Computed values

KYRuH6 (#216), neutral antisite yttrium on the ruthenium sublattice (YRu), relative to the pure elements, supercell of 72 atoms by vdW-DF-C09 (remark: doubtful: it includes the strain energy of another functional's geometry) → formation enthalpy 2.15 eV
rock-salt PbPo, neutral antisite polonium on the lead sublattice (PoPb), 32-atom supercell, Po-rich conditions by r2SCAN meta-GGA (remark: doubtful) → formation enthalpy 0.49 eV
Ta4WCr (P4/mmm), neutral Ta vacancy (next to 1 Cr, 9 Ta and 4 W), 24-atom cell, from the pure elements by r2SCAN+rVV10 → formation enthalpy 4.31 eV
MnCu4ZnAl2 (#123), neutral manganese vacancy (VMn), relative to the pure elements, supercell of 32 atoms by DFT (PBEsol) → formation enthalpy 0.86 eV